Computed values

Task: estimate the RPBE at r2SCAN's lattice result for a vacant silicon site adjacent to a fluorine atom occupying an oxygen lattice site (Va_Si–F_O) in alpha-quartz SiO2 (P3_221) (charge -1, C1 symmetry, local vibrational mode: the 2nd highest of 2, mainly a stretch of Si-F, in a phonon gap) (remark: its lab check passed, but had no case like this).
Answer: mode frequency (harmonic) 925 cm^-1